Computed values

the Zn<sub>4</sub>Ga<sub>5</sub>Al<sub>2</sub> (001) surface (C2/m, no. 12) (12.1 Å film) was studied in DFT (r2SCAN), where its density of states within about 0.2 eV of the Fermi energy equals 0.348 states/eV per atom.

Within HISS, the TiWB<sub>2</sub> (010) surface (Pmc2<sub>1</sub>, no. 26) (13.4 Å film) (remark: doubtful: it includes the strain energy of another functional's geometry) is found to have a surface energy γ of 4.57 J/m^2.

Within DFT (r2SCAN), the Pd<sub>8</sub>Ag (110) surface (I4/mmm, no. 139) (11.7 Å film) is found to have an avg. NN distance r<sub>NN</sub> of 2.761 angstrom, a film thickness t from the outermost nuclear positions of 9.806 angstrom and a shortest interatomic distance d<sub>min</sub> of 2.753 angstrom.

Within DFT (r2SCAN), Mg<sub>3</sub>Ir<sub>2</sub>RhSn<sub>3</sub> (P-62m, no. 189) is found to have a density of states within about 0.4 eV of the Fermi energy of 0.407 states/eV per atom.